- freestanding (011)-oriented HfO2 thin film 8 cation layers thick, cut from the ferroelectric orthorhombic Pca2_1 phase, polar axis along c, 3 O per surface replaced by 2 F each, per 37 Å² cell: r²SCAN+rVV10 (remark: not checked against measurements; includes the effect of the field from its faces' net charge) excess normal force per unit width per face along the 5.22 Å cell edge (positive in tension) -1.58 N/m, excess stress per surface transverse to the 5.22 Å cell edge (positive values tensile) -1.97 N/m, per-face excess shear stress magnitude along the 5.22 Å cell vector 0.93 N/m